Pd3NiGeSi3 (Pm) by DFT (LDA) (remark: doubtful: it includes the strain energy of another functional's geometry) => formation energy -0.56 eV per atom
monoclinic HfSc2SiO7 (Cm, No. 8) by DFT-PBEsol => formation energy -3.38 eV per atom